DFT results

DFT-r2SCAN run on orthorhombic Zn₅Cu₅Mg₂ (space group Pmmm, orthorhombic) finished: lightness (L*) = 90, CIELAB a* = -5, colour coordinate b* = 12, C*_ab = 13